Ag5Sn [#12]
functional: HSE06 hybrid DFT
density of electronic states g(E) within roughly 0.2 eV on either side of the Fermi level: 0.211 states/eV per atom

CoCu3Al6 [P3m1], (11-20) surface, 8.1 Å film
functional: WC
density of electronic states g(E) within roughly 0.2 eV on either side of the Fermi level: 0.326 states/eV per atom

Fe2Pt4Ni3 (100) surface [#12], 7.8 Å thick film
functional: DFT (PBEsol)
density of electronic states g(E) within roughly 0.2 eV on either side of the Fermi level: 1.006 states/eV per atom
spin polarization around the Fermi energy: -43.58 %
maximum spin magnetic moment on a single atom: 3.215 Bohr magnetons

LaIrRhSnP (100) surface [#129], 6.2 Å thick film
functional: r2SCAN meta-GGA
density of electronic states g(E) within roughly 0.2 eV on either side of the Fermi level: 0.568 states/eV per atom